crystal & space group & system & theory & EA [eV] \\
\hline
SrMgGe & Pnma & (0 0 1) facet, 12.7 Å slab & DFT-HSE06 & 2.14 \\